Computed values

When the titanium nickel platinum germanide Ti$_4$NiPt$_3$Ge$_4$ (P$\bar{4}$3m, no. 215) is calculated with DFT (PBEsol), the hole mass (harmonic mean over directions) is 0.702 m_e, the shear modulus (Hill average) is 70.14 GPa, the Young's modulus (Hill average) is 184.4 GPa, the highest zone-centre vibration of the computed cell is 299.8 cm⁻¹, the energy of mixing from TiPtGe and TiNiGe in the F-43m structure is 13.75 meV/atom and the Poisson's ratio (Hill average) is 0.314.

When BaLaScHfO6 (R3) is calculated with r²SCAN+D3(BJ), the hole mass (harmonic mean over directions) is 2.133 m_e and the highest zone-centre vibration of the computed cell is 641.3 cm⁻¹.

We ran DFT (PBEsol) on Al$_2$SiTe (I$\bar{4}$2d, no. 122) and found that its hole mass (harmonic mean over directions) is 0.244 m_e, its shear modulus (Hill average) is 29.11 GPa, its Young's modulus (Hill average) is 74.56 GPa, its elastic constant C11 is 82.57 GPa and its elastic constant C12 is 43.63 GPa.

When InAl$_4$SbAs$_4$ (R3m, no. 160) is calculated with DFT (PBEsol), the hole mass (harmonic mean over directions) is 0.225 m_e, the shear modulus (Hill average) is 33.87 GPa, the Young's modulus (Hill average) is 86.32 GPa, the elastic constant C11 is 114.6 GPa and the elastic constant C12 is 40.56 GPa.

When CaMgS$_2$O$_8$ (P$\bar{3}$m1, no. 164) is calculated with r2SCAN meta-GGA (remark: doubtful), the hole mass (harmonic mean over directions) is 2.602 m_e.

We ran DFT (PBEsol) on the gallium aluminum nitride GaAlN$_2$ (P3m1, no. 156) (at 9 GPa) and found that its hole mass (harmonic mean over directions) is 0.713 m_e.

We ran TASK on Pb$_3$GeO$_6$ (R$\bar{3}$, no. 148) and found that its hole mass (harmonic mean over directions) is 1.153 m_e.

When the rubidium calcium magnesium arsenide Rb$_2$CaMgAs$_2$ (P$\bar{4}$m2, no. 115) is calculated with SOGGA (remark: doubtful), the hole mass (harmonic mean over directions) is 1.697 m_e.